At the r²SCAN level, an interstitial He atom (He_i) in Cu8Ge3 (C2/m) shows a ΔV on adding one He atom of 39.7 Å³ and a change in total magnetization of the cell upon insertion of one He atom of 0.00 Bohr magnetons.

At the r²SCAN level, an interstitial He atom (He_i) in MoPd12 (Im-3) shows a ΔV on adding one He atom of 8.6 Å³ and a change in total magnetization of the cell upon insertion of one He atom of 0.00 Bohr magnetons.

According to r²SCAN, an interstitial He atom (He_i) in Pt3Si (C2/m) has a ΔV on adding one He atom of 12.3 Å³ and a change in total magnetization of the cell upon insertion of one He atom of 0.00 Bohr magnetons.

According to r²SCAN, an interstitial He atom (He_i) in ordered W0.25Mo0.75 (Fm-3m) has a ΔV on adding one He atom of 6.1 Å³ and a change in total magnetization of the cell upon insertion of one He atom of 0.00 Bohr magnetons.